First-principles data

| Crystal | Symmetry | Functional | Magnetization M [μB/atom] |
|---|---|---|---|
| monoclinic ZnAl₂SnN₄ | Pc | r2SCAN | 0.00 |
| tetragonal TiCoGa₅ | P4/mmm | BEEF-vdW | 0.00 |
| WMoTeSe3 | P3m1 | HSE06 | 0.00 |
| tetragonal Rb₂SbH | I4mm | r2SCAN+rVV10 | 0.00 |
| tetragonal AgZn₂AlTe₄ | I4̄ | HSE06+D3 | 0.00 |
| monoclinic KSn₂Sb₂ | C2/m | r2SCAN+rVV10 | 0.00 |
| tetragonal La₂GaAlN₄ | I4̄ | r2SCAN | 0.00 |
| triclinic Na₄Sb₂O₅ | P1̄ | r2SCAN | 0.00 |
| tetragonal NbNiAg | P4/nmm | r2SCAN | 0.00 |
| rhombohedral Mg₁₅OsBr₆Cl₂₆ | R3̄m | r2SCAN+rVV10 | 0.00 |
| monoclinic Nb₃Ge₅As | C2 | r2SCAN+rVV10 | 0.00 |
| orthorhombic Ta₂Ni₁₀BiSe₃ | Amm2 | r2SCAN+rVV10 | 0.00 |
| antifluorite K2Se | Fm-3m | HSE06 | 0.00 |
| hexagonal Mg₃Pt₅Be | P6̄2m | r2SCAN | 0.00 |
| cubic Lu₃AlS₆ | Ia3̄ | r2SCAN | 0.00 |
| CsGaSe₂-mC64 | - | r2SCAN+rVV10 | 0.00 |